Simulation summary

When TbFe₄Si₂ (Pnnm) is calculated with r2SCAN, the volume is 14.3 Å³/atom.